Calculated properties

crystal  space group  case  functional  remark  result
Sr3NiAl3Ge2  No. 189  Sn substituting for Al, dopant: Sn, 5.56%  r2SCAN  -  density of states within about 0.4 eV of the Fermi level 0.397 states/eV per atom
La2YLu3O9  No. 156  Ba substituting for Lu (site 2 of 3), substitution level 1/9  r2SCAN  doubtful: the result may have an error that comes from the set-up or the analysis  mean distance from the doped site to its 4 nearest neighbours 2.578 Å
BaMgO2  No. 129  -  MACE-MPA-0 (machine-learned potential)  without LO-TO splitting  highest zone-center phonon frequency 501 cm⁻¹
VGeSb(100) surface  No. 129  3.6-Å-thick slab  LDA  doubtful: it includes the strain energy of another functional's geometry  surface energy 1.43 J/m²
LaPdP  No. 194  Ca substituting for La, substitution level 1/8  rev-vdW-DF2  doubtful  density of states within about 0.4 eV of the Fermi level 0.235 states/eV per atom
Sc2InN  Cmcm  (001) surface, 9.0 Å film  HSE06  -  work function 3.32 eV
ordered Hg0.6Zn0.4Te  No. 5  -  vdW-DF3-opt2  doubtful: it includes the strain energy of another functional's geometry  formation energy -0.20 eV per atom
EuMg2H6  P4/mmm  neutral Eu-on-Mg antisite, 36-atom cell  PBEsol  doubtful: the result may have an error that comes from the set-up or the analysis  mean outward shift of the defect site's first shell of neighbours 0.153 Å
hcp Ni  No. 194  Mn on a lattice site, substitution level 1/36  PBEsol  -  density of states within about 0.4 eV of the Fermi level 1.563 states/eV per atom; spin polarisation near the Fermi level -64.85 %; net spin moment of the cell 25.86 μB; largest spin moment on one atom 3.020 μB
Ta2CoRu3  No. 166  -  PET-OMat-S (machine-learned potential)  -  bulk modulus 255 GPa
Ca6Pd5Ag  No. 65  neutral vacant Ca site (next to 2 Ag, 6 Ca and 6 Pd), 36-atom cell, chemical potentials of the pure elements  r2SCAN  -  formation energy 1.59 eV
Sr3SeTe2(100) surface  No. 71  9.1-Å-thick slab  HSEsol  -  calculated band gap 2.57 eV
Ti2Ru3Sb2  No. 160  Pb substituting for Sb (11-fold site), substitution level 1/14  PBEsol  -  substitution energy 1.48 eV
Zr4Ta2C5  No. 12  -  LDA  doubtful: it includes the strain energy of another functional's geometry  formation energy -0.87 eV per atom
Cs2PtHgBr6(100) surface  No. 139  15.6-Å-thick slab  HSE12  -  calculated smallest direct gap 2.406 eV
Sc4TiSb5  No. 139  -  vdW-DF2  -  density of states within about 0.2 eV of the Fermi level 0.456 states/eV per atom